Simulation summary

compound; symmetry; method; result
Na₂Mn₂TiTe₆; C2/m, No. 12; r2SCAN+rVV10; "sizes of spin moments (with spin-orbit coupling, Mn) 4.09 μB; sizes of spin moments (with spin-orbit coupling, Ti) 0.33 μB; net spin moment (with spin-orbit coupling) 8.16 μB per formula unit"
KEu₂I₅; P2₁/c, No. 14; r2SCAN+rVV10; "sizes of spin moments (with spin-orbit coupling, Eu) 6.92 μB; net spin moment (with spin-orbit coupling) 13.96 μB per formula unit"